Simulation summary

## gas-phase dissociative electron attachment e⁻ + Nb(iPr)Cl4 → Nb(iPr)Cl3 + Cl⁻
ωB97M-V//ωB97X-D3(BJ) results
remark: not checked against measurements
thermochemical threshold energy at 0 K: -0.56 eV

## gas-phase dissociative electron attachment e⁻ + ZrCl3(dmae) → ZrCl2(dmae)⁻ + Cl, dmae: 2-dimethylaminoethoxo
r²SCAN-D4//ωB97X-D3(BJ) results
remark: not checked against measurements
thermochemical threshold energy at 0 K: 4.46 eV

## gas-phase dissociative ionization e⁻ + Y(NEtMe)2(OH) → Y(NEtMe)(OH)⁺ (rearranged) + NEtMe + 2 e⁻
PBE0-D3(BJ)//ωB97X-D3(BJ) results
remark: not checked against measurements
thermochemical threshold energy at 0 K: 8.50 eV

## gas-phase dissociative electron attachment e⁻ + GaBr3(SMe2) → GaBr2(SMe2)⁻ + Br
CCSD(T)//ωB97X-D3(BJ) results
remark: not checked against measurements
thermochemical threshold energy at 0 K: 1.14 eV

## gas-phase dissociative ionization e⁻ + Nb(NMe2) → Nb + NMe2⁺ (rearranged) + 2 e⁻
ωB97M-V//ωB97X-D3(BJ) results
remark: not checked against measurements
thermochemical threshold energy at 0 K: 9.10 eV

## gas-phase EI fragmentation pathway Mn(SiH3)(CO)5 + e⁻ → [Mn(CO)5]⁺ + SiH3 + 2e⁻
ωB97M-V//ωB97X-D3(BJ) results
remark: not checked against measurements; far from the other functionals; the double hybrid and the other functionals disagree
thermochemical threshold energy at 0 K: 9.77 eV

## gas-phase ion-pair formation e⁻ + GeH3(OtBu) → GeH3⁻ + OtBu⁺ (rearranged) + e⁻
CCSD(T)//ωB97X-D3(BJ) results
remark: not checked against measurements
thermochemical threshold energy at 0 K: 8.15 eV

## gas-phase dissociative ionization e⁻ + SbMe2(OiPr) → SbMe2 + OiPr⁺ (rearranged) + 2 e⁻
ωB97M-V//ωB97X-D3(BJ) results
remark: not checked against measurements
thermochemical threshold energy at 0 K: 8.57 eV

## the gas-phase dissociative electron attachment e⁻ + SeCl(OSiMe3) → SeCl + OSiMe3⁻
PBE0-D3(BJ)//ωB97X-D3(BJ) results
remark: not checked against measurements
thermochemical threshold energy at 0 K: 0.02 eV

## the gas-phase dissociative ionization e⁻ + CoCp(C4H6) → Co(C4H6)⁺ + Cp + 2 e⁻, ligand: butadiene
r²SCAN-D4//ωB97X-D3(BJ) results
remark: not checked against measurements
thermochemical threshold energy at 0 K: 10.80 eV

## gas-phase ion-pair formation e⁻ + CoCl2(SMe2) → CoCl(SMe2)⁺ + Cl⁻ + e⁻
CCSD(T)//ωB97X-D3(BJ) results
remark: not checked against measurements
thermochemical threshold energy at 0 K: 7.43 eV

## gas-phase dissociative ionization e⁻ + BMe2(OSiMe3) → BMe(OSiMe3)⁺ + CH3 + 2 e⁻
CCSD(T)//ωB97X-D3(BJ) results
remark: not checked against measurements
thermochemical threshold energy at 0 K: 9.40 eV

## gas-phase dissociative ionization e⁻ + CoCp(CO)(thf) → CoCp(thf)⁺ + CO + 2 e⁻, thf: tetrahydrofuran
r²SCAN-D4//ωB97X-D3(BJ) results
remark: not checked against measurements; a ground state's spin is unsure
thermochemical threshold energy at 0 K: 7.40 eV

## gas-phase dissociative electron attachment e⁻ + Ti(NMe2)3(O2CH) → Ti(NMe2)2(O2CH) + NMe2⁻
PBE0-D3(BJ)//ωB97X-D3(BJ) results
remark: not checked against measurements
thermochemical threshold energy at 0 K: 2.39 eV

## gas-phase ion-pair formation e⁻ + Cu(nacnac)(CNMe) → Cu(nacnac)⁺ + CNMe⁻ (as loosely held pieces) + e⁻, CNMe: methyl isocyanide, nacnac: N,N'-dimethyl-2,4-pentanediiminato
B2GP-PLYP-D3(BJ)//ωB97X-D3(BJ) results
remark: not checked against measurements; spin-contaminated
thermochemical threshold energy at 0 K: 8.66 eV

## gas-phase dissociative ionization e⁻ + Co(CO)2(NO)(py) → Co(CO)(NO)(py)⁺ + CO + 2 e⁻, py: pyridine
B2GP-PLYP-D3(BJ)//ωB97X-D3(BJ) results
remark: not checked against measurements
thermochemical threshold energy at 0 K: 7.81 eV

## the gas-phase dissociative ionization e⁻ + SiF(NMe2)3 → SiF(NMe2)2 + NMe2⁺ (rearranged) + 2 e⁻
B2GP-PLYP-D3(BJ)//ωB97X-D3(BJ) results
remark: not checked against measurements
thermochemical threshold energy at 0 K: 10.05 eV

## electron-impact ionization of gaseous SbCl3(py) releasing the atomic ion Cl⁺ and leaving neutral SbCl2(py), with 2 outgoing electrons, py: pyridine
r²SCAN-D4//ωB97X-D3(BJ) results
remark: not checked against measurements
thermochemical threshold energy at 0 K: 16.51 eV

## gas-phase electron-impact dissociative ionization e + NbF4Cl → NbF4⁺ + Cl + 2e
CCSD(T)//ωB97X-D3(BJ) results
remark: not checked against measurements
thermochemical threshold energy at 0 K: 11.81 eV

## gas-phase EI fragmentation pathway ZrCl3(O2CH) + e⁻ → [ZrCl3]⁺ + O2CH + 2e⁻
CCSD(T)//ωB97X-D3(BJ) results
remark: not checked against measurements
thermochemical threshold energy at 0 K: 13.33 eV

## gas-phase ion-pair formation e⁻ + Zr(NHtBu)(OMe)3 → Zr(NHtBu)(OMe)2⁺ (rearranged) + OCH3⁻ + e⁻
PBE0-D3(BJ)//ωB97X-D3(BJ) results
remark: not checked against measurements
thermochemical threshold energy at 0 K: 8.80 eV

## electron-attachment-induced CO loss from gas-phase Fe(CO)3(PH3) giving Fe(CO)2(PH3)⁻
CCSD(T)//ωB97X-D3(BJ) results
remark: not checked against measurements; some of this molecule's thresholds have a large triples correction; a ground state's spin is unsure; spin-contaminated
thermochemical threshold energy at 0 K: 0.53 eV

## the gas-phase dissociative electron attachment e⁻ + InBr3(NHMe2) → InBr3⁻ + HNMe2
CCSD(T)//ωB97X-D3(BJ) results
remark: not checked against measurements
thermochemical threshold energy at 0 K: -0.93 eV

## gas-phase dissociative ionization e⁻ + SiCl3(NHtBu) → SiCl3 + NHtBu⁺ (rearranged) + 2 e⁻
CCSD(T)//ωB97X-D3(BJ) results
remark: not checked against measurements
thermochemical threshold energy at 0 K: 9.59 eV